Simulation summary

Task: estimate the r²SCAN result for cubic TbTl (No. 221).
Answer: density 11.16 g/cm³, energy above competing phases 17 meV/atom and states at Fermi level 0.66 per eV per atom

Q: What does r²SCAN+U give for ilmenite-type manganese titanate?
A: The net moment is 0.00 μB per atom.